Relaxed structures from a DFT study of the gas-phase protolysis Ta(CH3)3Cl2 + CH3OH → Ta(CH3O)(CH3)3Cl + HCl

They can include metastable forms and fragments. Learned potentials proposed many of the starting structures.

The reactants' complex (4 C, 2 Cl, 13 H, 1 O and 1 Ta atoms, singlet), relaxed in ωB97X-D3(BJ):
21
pbc="F F F"
Ta -0.593 -0.409 -0.264
C 1.092 -1.564 0.43
H 1.988 -1.53 -0.205
H 0.684 -2.594 0.388
H 1.361 -1.352 1.476
C -2.382 -1.572 -0.001
H -2.324 -2.127 0.95
H -3.248 -0.89 0.079
H -2.568 -2.283 -0.82
C -1.063 1.451 -1.299
H -1.179 2.318 -0.627
H -0.395 1.706 -2.136
H -2.061 1.239 -1.73
Cl -1.073 0.523 1.84
Cl -0.236 -1.324 -2.374
C 2.254 1.292 0.971
H 2.9 0.407 0.966
H 2.874 2.188 0.816
H 1.727 1.359 1.936
O 1.319 1.152 -0.105
H 0.924 2.012 -0.292
